Simulation summary

Q: What does PBE give for Pb₆SSe₅ (C2/m, monoclinic)?
A: The lattice constant a is 22.72 Å, the lattice constant b is 4.372 Å, the lattice constant c is 7.574 Å and the β of the conventional cell is 109.5 °.